* cyclo[C(CHC)CH(O)CHCCH]_ad → CHCCHCH(O)CCHC_ad on the (100) surface of Rh: harmonic transition-state theory on rev-vdW-DF2 (remark: this method missed its lab check on barriers) log10 kf(200 °C) in s⁻¹ 5.4, log10 kf(300 °C) in s⁻¹ 6.8, log10 kf(400 °C) in s⁻¹ 7.8, log10(k_rev/s⁻¹) at 300 °C 2.6
* GaSb (gallium antimonide), substitutional Cd on the Ga site (Cd_Ga): r²SCAN+rVV10 with HSE06 band edges (remark: this method missed its lab check) most positive stable charge state 0.00 e, lowest thermodynamically stable charge state -1 e
* OH-terminated α-cristobalite SiO2(101) with 4.9 OH nm⁻² as single silanols, reaction O-Ti(C5H5)(NMe2)2* + NH3 → O-Ti(C5H5)(NH2)(NMe2)* + HNMe2 (co-reactant's ligand exchange; following O-H* + TiCp(NMe2)3 → O-Ti(C5H5)(NMe2)2* + HNMe2; the grafted Ti is bonded to one O of the surface), 1.63 nm² supercell: RPBE//r²SCAN+rVV10 (remark: not checked against measurements) pre-reaction adsorption energy (negative = energetically favorable) -0.34 eV, reaction energy from separated reactants to separated products -0.18 eV, reaction energy ΔE at the best site sampled, with reactants and products at infinite separation -0.46 eV, ΔE (separated reactants → adsorbed products, before desorption) 0.50 eV, gaseous product desorption energy -0.68 eV
* monoclinic HfO2 in P21/c, S on O's site next to interstitial F, in its lowest form at each charge: r2SCAN (remark: not checked against measurements) lowest principal value of the elastic dipole tensor for q = +1, EF = E_VBM (positive = expansive) 9.5 eV, elastic dipole tensor, middle principal component, q = +1, EF at VBM, positive if the defect expands the lattice 20.2 eV, highest principal component of the elastic dipole tensor, P_max (charge state +1, Fermi level at the valence band maximum, positive for expansion of the host) 25.4 eV
* Ru2Al3 in I4/mmm, Os migration by the vacancy mechanism, on Ru's site, paired with a vacancy of Ru: r2SCAN (remark: not checked against measurements; an upper bound; activation energies built on it missed their lab check) activation energy for migration within the (001) plane 3.32 eV, upper bound on the barrier to 3D long-range migration, Em 7.31 eV, peak energy of the highest impurity–vacancy exchange step, measured from the most strongly bound impurity–vacancy pair 3.12 eV
* N vacancy with added OH near the interface of Si3N4 on the polar faces of GaN, in the GaN, 1.4 Å away from interface 1 with Si3N4, gallium face (0001): r2SCAN (remark: one site in one model; shallow levels aren't counted; the passivant doesn't stay bonded at the defect; includes a wider rearrangement of the stack) stable charge state at the VBM of GaN 2 e, stable charge state for the Fermi level at the GaN conduction band minimum 0.00 e
* AgCl(100), reaction Ag(Me2amd)* → Ag vacancy + Ag(Me2amd)(g) (Me2amd = N,N'-dimethylacetamidinate) at a top Ag atom (originally bonded to 4 Cl), 1.81 nm² cell: RPBE//r²SCAN+rVV10 (remark: not checked against measurements; the whole slab distorted, so it may not be the real surface) desorption energy of the etching product 1.07 eV
* amorphous In-Zn oxide (In:Zn = 2:1), In atom (neighbours O at 2.08, 2.08, 2.16 and 2.29 Å; H at 1.81 Å; nearest metal In at 2.99 Å; 1.81 Å from the defect) at an O vacancy with one H 2.7 Å away (charge 0; as H on metal; the missing O was bonded to 3 In; the metals nearest to the vacant site are In at 1.7 Å, Zn at 2.4 Å, In at 2.5 Å, Zn at 2.5 Å and Zn at 3.2 Å): r2SCAN (remark: a learned potential made the glass; the structure isn't a minimum in HSE06; it may ionize in a larger cell; this form is never the stable one in HSE06) Ns↑ − Ns↓ in the atom's PAW sphere -0.005 electrons, p-projected spin density integrated over the atomic PAW sphere 0.002 electrons, d contribution to the atomic spin moment inside the PAW sphere 0.011 electrons
* polar orthorhombic (Pca21) Hf0.5Zr0.5O2 with uncompensated vacancies on 1.56% of the O sites, (111) film at -2% biaxial strain, one quasi-random Hf16Zr16O63 cell, uniform polarization reversal with the polar and spacer layers swapping roles: HSE06 on r²SCAN+rVV10 geometries calculated Eg (at the transition state) 2.28 eV
* C (carbon) in Fd-3m, substitutional Se (Se_C), 1 × 10²⁰ cm⁻³ defects in the +1 charge state, 1 unpaired electron each, excluding scattering by free carriers: r²SCAN + T-matrix and Boltzmann transport (remark: this method missed its lab check on dopants that give free carriers; leaves out scattering by the defect's spin or reorientation) lattice thermal conductivity κL at room temperature for a boundary mean free path of 20 nm 57.4 W/m·K, lattice thermal conductivity κL at room temperature for a boundary mean free path of 100 nm 133 W/m·K, lattice thermal conductivity κL at room temperature for a boundary mean free path of 1000 nm 213 W/m·K
* extra Au atom in organosilicate glass (SiCOH), CH2 bridge fraction 25%, EF = E_CBM − Eg/2: DD-PBE0 on r²SCAN geometries (remark: not checked against measurements; the glass is a bond-switching model; no lower charge was tried) q of the most stable charge state 0.00 e
* β-Si3N4(0001) with 6.0 NH2 and 6.0 NH per nm², etch step (*N)2(*NH)Si(OH) + H2O(g) + NH3(g) → (*N)2Si(OH)2···*NH2 + NH3(g) (H2O adding across the Si-N back bond (to *NH), with NH3 as the proton's relay), 1.50 nm² cell: HSE06-D3(BJ)//r²SCAN+rVV10 (remark: the saddle covers only a later part of the step) calculated HOMO–LUMO gap of the thin slab at the transition state, including surface states 4.14 eV
* SnO2 with an amorphous structure, one H2 molecule, at one cell's bottleneck, in a ring of 4 Sn and 4 O atoms, centred 1.82 Å from the nearest atom of the undisturbed glass, closest contact H to O 1.87 Å: transition-state theory on r²SCAN+rVV10 (remark: not checked against measurements; a learned potential made the glass; bonds of the glass change; for the intact gas, which may also react with the glass; uncertain by an order of magnitude or more; a real film may be far more permeable) log₁₀ gas permeability in mol·m/(m²·s·Pa), that cell, dilute limit, 25 °C -49.3, log₁₀ gas permeability in mol·m/(m²·s·Pa), that cell, dilute limit, 200 °C -36.2, log₁₀ gas permeability in mol·m/(m²·s·Pa), that cell, dilute limit, 400 °C -29.6
* hafnon (hafnium silicate), substitutional Ni on the Hf site (Ni_Hf), charge -2, spin 1, about C2v symmetry, nucleus: O with 1 Si at 1.61 Å, 1 Hf at 2.06 Å and 1 Ni at 2.13 Å, 2.13 Å from the atom with the most spin, mean of 2 alike: DD-PBE0 on HSE06 geometries isotropic hyperfine parameter a for ¹⁷O -16.2 MHz, uniaxial hyperfine constant b of the oxygen-17 nucleus (A∥ = a + 2b) -4.25 MHz, oxygen-17 quadrupole coupling constant (QCC) -3.26 MHz, net spin within the atom's Voronoi cell 0.037 electrons
* 2H-WSe2 in P63/mmc, Cl on Se's site next to a vacancy of Se, 2H polytype, at the measured lattice, charge +1, C3v symmetry, local vibrational mode: the only one: PBEsol (remark: may lie within the host's longitudinal optical band) vibrational frequency in the harmonic approximation 328 1/cm
* amorphous indium gallium oxide with an atomic In:Ga ratio of 2:1, O atom (bonded to 4 In and 1 Ga at 1.95 to 2.56 Å), undefected host, quenched structure no. 8: LAK on r²SCAN geometries (remark: such values missed their lab check; a learned potential made the glass) ¹⁷O quadrupolar coupling constant C_Q 1.69 MHz